Calculated properties

- Y5GeS4 (I4/m): r2SCAN meta-GGA volume 22 Å³ per atom
- WSb14O24 (P1): HSE06 hybrid DFT formation energy from the elements -1.3 eV/atom
- Y2Mo3O12 (Pba2): r2SCANh calculated direct band gap 4.89 eV, mass density 3.88 g/cm3, E_compound − E_competing phases -11 meV atom⁻¹; vs measured: Y2Mo3O12 (tetragonal, P-421m): density = 4.79 g/cm³
- LiBeSb (P63mc): HSE06 hybrid DFT calculated E_g 1.3 eV
- SrHf(BO3)2 (R-3): HSE06 hybrid DFT calculated direct band gap 7.18 eV, bandgap calculated with spin–orbit coupling (SOC) 7.07 eV
- Sc3Zr2Si3 (P63/mcm): r2SCAN meta-GGA mass density 4.24 g/cm3, E_compound − E_competing phases 50 meV atom⁻¹, atomisation energy per atom 5.48 eV/atom, electronic density of states at the Fermi level N(E_F) 0.84 per eV per atom
- Er2NiIn2Sn4 (Cmmm): r2SCAN+rVV10 volume 23 Å³ per atom
- KNb2S4 (Imm2), wavelength: 1240, thickness: 10: r2SCAN meta-GGA CIELAB a* -1, b* -10, chroma C* 10, planar-surface α_s 72 %, T_vis (daylight, 10 nm thick film) 60 %, width of the energy window where the principal components of Re ε differ in sign 0.55 eV
- Mn3FeGe2 (Amm2), gap: HSE06, wavelength: 365, period: 100, width: 30, height: 150: Meep, on r2SCAN 365 nm extinction ratio as a wire-grid polarizer 29.3 dB, wire grid polarizer transmission (365 nm) 65 %
- C49 HfSi2 (Cmcm): the Boltzmann equation for a metal (on r2SCAN's electron-phonon coupling, with PBEsol's spin-orbit correction) r2SCAN electron mean free path at 300 K, including any spin-orbit correction 13.2 nm, electron-phonon resistivity ρ_e-ph at T = 300 K 18.28 uOhm cm, r2SCAN resistivity of a square wire of width 8 nm at 300 K, including any spin-orbit correction 30.5 uOhm cm, electron transport relaxation time τ_tr at 300 K (Drude model, r2SCAN, incl. any SOC correction) 18.0 fs, ratio of worst-direction to best-direction resistivity in r2SCAN, after any SOC correction 3.17, phonon-limited resistivity at 300 K along the most conductive direction (r2SCAN, with any spin-orbit correction) 12.90 uOhm cm; vs measured: resistivity = 45 μΩ cm (single crystal, high-purity bulk)
- 1T-HfS2 (P-3m1): r2SCAN+D4 lattice thermal conductivity along the most conductive direction at 300 K (dispersion-corrected r2SCAN) 18.6 W/(m·K)
- Ag2ZnSiTeSe3 (Cm): HSE06 hybrid DFT calculated E_g 1.1 eV